Calculated properties

Within r2SCAN, CoPtB2 (C2/m) is found to have a volume of 9.3 Å³ per atom.
AgSn2As3 (Cc) was studied in LDA, where its volume equals 26.5 Å³ per atom.
Within PBEsol, Y3Zn2Ag (P-3m1) is found to have a volume of 22.2 Å³ per atom.
Within PBEsol, Mg6ZnIn2 (P-62m) is found to have a volume of 21.3 Å³ per atom.
Within PET-OMat-S (machine-learned potential), Y2Si3Ge3 (C2/m) is found to have a volume of 20.0 Å³ per atom.
Ir3S8 (R-3) was studied in r2SCAN, where its volume equals 16.7 Å³ per atom.
Sc4SiGe3O14 (P1) was studied in SevenNet-0 (machine-learned potential), where its volume equals 12.5 Å³ per atom.
Within HSE06, FeSi4As3P (P1) is found to have a volume of 17.2 Å³ per atom.
Within MACE-MPA-0 (machine-learned potential), Pd13Ni2 (P-1) is found to have a volume of 14.9 Å³ per atom.
Within PBEsol, Sc2BiO (P4/nmm) is found to have a volume of 18.3 Å³ per atom.
TiVNi2Ge4 (I4/mmm) was studied in MACE-MPA-0 (machine-learned potential), where its volume equals 13.7 Å³ per atom.
UBC (Cmcm) was studied in r2SCAN, where its volume equals 11.8 Å³ per atom.